Simulation summary

L12 ScPd$_{3}$ (Pm$\bar{3}$m, No. 221), after r2SCAN structural relaxation
functional: r²SCAN + Boltzmann transport with a constant mean free path
remark: not checked against measurements
Δρ$_{⊥}$/ρ$_{0}$ (orbital, averaged over three axes, Bλ = 100 T·nm): 0.96 %
Δρ$_{⊥}$/ρ$_{0}$ (orbital, averaged over three axes, Bλ = 1000 T·nm): 27 %
orbital magnetoresistance with field parallel to current (average of three axes, B times mean free path = 100 T nm): 0.39 %
orbital magnetoresistance with field parallel to current (average of three axes, B times mean free path = 1000 T nm): 9.8 %

amorphous Hf$_{41}$Si$_{11}$N$_{48}$ with one Hf atom replaced by Al, site-averaged
functional: RPBE on r²SCAN geometries
remark: not checked against measurements; a learned potential made the glass; some hops differ from the host atom's; sites were chosen for an easy hop of the host's atom
solute–vacancy binding energy for an adjacent Hf vacancy (positive = attraction): -0.26 eV

single Si vacancy in a freestanding WSi$_{2}$N$_{4}$ monolayer
functional: r²SCAN+rVV10
remark: a shallow level, mostly set by the cell's size; depends on the cell's size; such values missed their lab check
(0/-) defect level above the top of the valence band: 0.11 eV
(0/-) defect level below the bottom of the conduction band: 2.13 eV
(0/-1) charge transition level relative to the vacuum level: -5.11 eV

clean (0001) surface of Ru, reaction MoO2Cl2 → MoOCl2* + O* (dissociative adsorption), surface cell area 1.01 nm²
functional: r²SCAN+rVV10
remark: this method missed its lab check on barriers; a higher saddle may lie on the way; the saddle covers only a later part of the step; the saddle may be that of another motion
activation energy from the adsorbed state: 0.62 eV
energy of the transition state above the separated reactants: -3.07 eV

cerium-doped tetragonal-phase HfO$_{2}$ (P42/nmc), doping level 6.25% of cation sites, in-plane lattice fixed to the polar phase's (001) plane at -3% biaxial strain, most stable orientation of this phase, one Hf$_{30}$Ce$_{2}$O$_{64}$ special quasirandom structure
functional: LDA
remark: the same calculation in r2SCAN+rVV10 missed its lab check
energy relative to the polar orthorhombic Pca2_1 film: 15.3 meV per formula unit

wurtzite ZnO, $\mathrm{V_{Zn}}$, charge state +1, total spin 3/2, approximate point group C3v
functional: DD-PBE0 on HSE06 geometries
total spin population on the O atoms: 2.93 electrons
total spin population on the Zn atoms: 0.07 electrons

gas-phase reaction Rh(allyl)(cod) + NH3 → Rh(NH2)(cod) + propene, cod: 1,5-cyclooctadiene
functional: CCSD(T)//PBE0-D3(BJ)
remark: not checked against measurements
298 K reaction enthalpy: 111.3 kJ mol⁻¹

gas-phase ion-pair dissociation e⁻ + PbBr$_{3}$ → PbBr$_{2}$⁺ + Br⁻ + e⁻
functional: r²SCAN-D4//ωB97X-D3(BJ)
remark: not checked against measurements
thermochemical threshold E$_{th}$(0 K): 6.98 eV

bare, unpassivated (110) RuAl, surface Al atom (bonded to 6 Ru and 3 Al, and to Ti of the adsorbate; 0.1 Å below the adsorbate-free surface's top heavy atom; one of 2 alike) beside reacted TiCl4 (split into Cl3Ti (on Al and Ru) and Cl (on Al and Ru)), at a coverage of 1.00/nm²
functional: PBEsol ΔSCF on r²SCAN+rVV10 geometries
remark: its lab check passed, but had no case like this; other products may be lower
Al 2p3/2 chemical shift referenced to the substrate's own Al 2p3/2 line: 0.28 eV

3C-SiC (F-43m) with Ga on 3.7% of the Si sites (1.8×10²¹ cm⁻³), periodic array of neutral dopants, at the undoped r2SCAN lattice, no spin-orbit coupling
functional: LAK on r²SCAN geometries
remark: not checked against measurements
energy of the lowest VBM-derived level in the doped crystal relative to the undoped VBM: -0.395 eV
share of the valence-band-edge spectral weight in the lowest split level: 23 %
change in energy with doping of the next-to-lowest level arising from valence band edge splitting: 0.219 eV
second-lowest-sublevel spectral weight of the split valence band edge E$_{v}$: 75 %

single Sb atom on suspended h-BN monolayer with a tetravacancy centred on one N whose 6 edge atoms are substituted by O, adatom at its binding site
functional: r²SCAN+rVV10
net atomic charge of Sb from Bader analysis: 0.04 e
Sb magnetic moment (Hirshfeld): 2.82 μ_B
total spin magnetic moment: 3 μ_B
nearest-neighbor Sb–O distance: 3.65 angstrom
nearest-neighbor Sb–B distance: 3.90 angstrom

Ca-Hf co-doped wurtzite Al$_{0.67}$Sc$_{0.33}$N with 2.08% Ca and 2.08% Hf on the cation sites, relaxed lattice parameters and positions (zero stress), one Al$_{30}$Sc$_{16}$HfCaN$_{48}$ SQS, no configurational averaging
functional: HSE06
static k value perpendicular to the c-axis at fixed strain: 9.40
static k value along c at fixed strain: 13.20

O-vacancy defect near the interface of an amorphous SiO$_{2}$ film on amorphous InGaZnO$_{4}$, 0.7 Å into the amorphous InGaZnO4 from interface 2, total charge +1, reaction: H in the O vacancy → the vacancy + H on a nearby anion
functional: r²SCAN
remark: one path at one site in one model; the reactants have a lower arrangement; the products have a lower arrangement; not checked against measurements
reaction energy, ΔE: 0.34 eV

a-InGaZnO$_{4}$ (low density, 5.24 g/cc), Ga atom (neighbours O at 1.87, 1.90, 1.90, 1.94 and 1.98 Å; nearest metal Ga at 2.69 Å; 4.98 Å from the defect) at an O vacancy holding one H (charge 0; as H on metal; the missing O was bonded to 1 In, 1 Ga and 1 Zn; nearest metals Ga at 1.9 Å, Zn at 2.3 Å, In at 2.3 Å, Zn at 2.7 Å and In at 3.2 Å)
functional: r²SCAN
remark: not checked against measurements; a learned potential made the glass; it may ionize in a larger cell; this method's Ga and In couplings were 30 to 70% too small in two measured radicals; the isotropic part lacks core polarization; this form is never the stable one in HSE06
⁶⁹Ga isotropic HFC constant: 77.7 MHz
⁶⁹Ga hyperfine tensor principal component with the smallest absolute value: 74.7 MHz
intermediate-magnitude principal value of the ⁶⁹Ga hyperfine tensor: 75.2 MHz
largest-magnitude principal value of the ⁶⁹Ga hyperfine tensor: 83.3 MHz

anatase TiO2 with 1 Sc for Ti and 1 interstitial H in 16 formula units, lowest arrangement found, stress-free, space group Pm, the ideal anatase cell's axes a ≤ b, single domain at 0 K and fixed strain
functional: PBEsol
remark: the same calculation in r2SCAN+rVV10 missed its lab check
secant permittivity along a between ±1 MV/cm: 65.8
electric-field-induced polarisation at 1 MV/cm along the stiffer of the ±a directions: 5.69 μC/cm2
capacitive energy density at an a-axis electric field of 1 MV/cm with the stiffer polarity: 2.76 J/cm³
polarization change ΔP along a under 1 MV/cm applied in the dielectrically softer sense: 5.79 μC/cm2
volumetric energy density on charging to 1 MV cm⁻¹ in the dielectrically softer sense along a: 2.80 J/cm³

gas-phase dissociative electron attachment e⁻ + GeCl2(OEt) → GeCl(OEt)⁻ + Cl
functional: B2GP-PLYP-D3(BJ)//ωB97X-D3(BJ)
remark: not checked against measurements
thermochemical threshold E$_{th}$(0 K): 1.05 eV

amorphous SiO2 with one OH group to six Si (modelled as Si36O75H6), reaction Si-OH + H2 → Si-H + H2O of one molecule with one Si-OH bond, at one 1.61 Å bond picked as typical, with the attacked Si bonded to 4 O, and the leaving O to 1 H and 1 Si at an angle of 127° to the bond
functional: PBE0-D3(BJ) on r²SCAN+rVV10 geometries
remark: the glass is a bond-switching model
calculated E$_{g}$(Γ) before the molecule arrives: 8.20 eV
calculated Γ-point band gap of the supercell in the pre-reaction complex: 8.25 eV
calculated HOMO–LUMO gap of the transition-state cell at Γ: 6.61 eV
calculated HOMO–LUMO gap of the product cell at Γ: 8.22 eV

fluorinated α-Al$_{2}$O$_{3}$(0001) with 15.3 F/nm², reaction Al* + 3 F* + 2 Hacac(g) → Al vacancy + AlF(acac)2(g) + 2 HF(g) at a top Al atom (originally bonded to 3 O and 3 F), surface unit cell of 1.37 nm²
functional: HSE06-D3(BJ)//r²SCAN+rVV10
remark: r2SCAN+rVV10 missed its lab check on which materials etch
overall reaction energy, normalized per atom removed: 3.50 eV

H2 adsorbed on Al-terminated θ-CuAl2(001) precovered with 2.7 (Cp) per nm², 1.83 nm² surface supercell
functional: optB88-vdW//rev-vdW-DF2
remark: the same calculation in rev-vdW-DF2 missed its lab check on clean surfaces
energy of adsorption (negative = exothermic): -0.11 eV

the gas-phase reaction AlH2(iPr-amd) → AlH2 + iPr-amd, iPr-amd: N,N'-diisopropylacetamidinate
functional: rev-vdW-DF2//PBE0-D3(BJ)
remark: not checked against measurements
ΔH$_{r}$(T = 298 K): 478.1 kJ mol⁻¹

the gas-phase dissociation HfCpCl → HfCp + Cl
functional: B2GP-PLYP-D3(BJ)//ωB97X-D3(BJ)
remark: not checked against measurements; a ground state's spin is unsure; spin-contaminated
BDE(0 K): 5.52 eV

clean (111) surface of copper, In atom (in C6H15InN; bonded to 2 C, and to 3 Cu of the surface) of reacted (3-dimethylaminopropyl)dimethylindium (split into C6H15InN (on Cu) and CH3 (on Cu)), at a coverage of 1.14/nm²
functional: r²SCAN on r²SCAN+rVV10 geometries
remark: other products may be lower
ground-state q$_{Bader}$(In): 0.85 e
final-state partial charge on In from Bader analysis, including the charge of the core hole: 0.87 e
Bader electron gain ΔN of the adsorbate in response to core ionization (overestimates the transferred charge): 0.96

NaCl-type GaN with 33.3% Mg and 16.7% Nb substitution on the cation sublattice, relaxed lattice parameters and positions (zero stress), one Ga$_{24}$Mg$_{16}$Nb$_{8}$N$_{48}$ SQS, no configurational averaging
functional: LDA
remark: not checked against measurements
unit-cell parameter a: 4.267 angstrom

K–Ag pair (neutral atoms, isolated), lowest-energy electronic solution found, vs. two non-interacting atoms
functional: scalar-relativistic ωB97M-V
remark: not checked against measurements
pair interaction energy at an interatomic distance of 2 Å: 1.563 eV
pair interaction energy at an interatomic distance of 2.2 Å: 0.026 eV
pair interaction energy at an interatomic distance of 2.4 Å: -0.810 eV